Sr2HfTaO6 (Fm-3m, #225) / r2SCAN / reflectance at a wavelength of 450 nm: 5 % / reflectance at a wavelength of 550 nm: 1 % / reflectance at a wavelength of 633 nm: 14 % / reflectance at a wavelength of 650 nm: 15 %
CaYNi2P2 (P-3m1, #164) / r2SCAN / reflectance at a wavelength of 450 nm: 33 % / reflectance at a wavelength of 550 nm: 50 % / reflectance at a wavelength of 633 nm: 40 % / reflectance at a wavelength of 650 nm: 42 %